Simulation summary

O vacancy with added H near the interface of SiO2 on Si(001) (model 2), located in Si, interface 1 at a distance of 0.8 Å | TASK (remark: one site in one model; shallow levels aren't counted; the passivant doesn't stay bonded at the defect; includes a wider rearrangement of the stack) | preferred charge state for a Fermi level at the Si valence-band edge 1 e | most stable charge state for a Fermi level at the Si conduction-band edge -1 e